formula & space group & functional & result \\
\hline
Al$_{2}$BInSb$_{4}$ & R3m, No. 160 & DFT-LDA & average DOS within approximately ±0.2 eV of the Fermi level 0.059 states/eV per atom \\
Ga$_{2}$Pt$_{3}$Sr & P6/mmm, No. 191 & r²SCAN & average DOS within approximately ±0.2 eV of the Fermi level 0.244 states/eV per atom; Drude plasma energy ħω_p averaged over directions 5.765 eV; unscreened plasma energy in the basal plane 3.240 eV; free-carrier plasma energy in the c direction 8.872 eV; directionally averaged resistivity–mean free path product 15.77 10⁻¹⁶ Ω m²; basal-plane resistivity scaling figure of merit (ρ$_{0λ}$) 37.94 10⁻¹⁶ Ω m² \\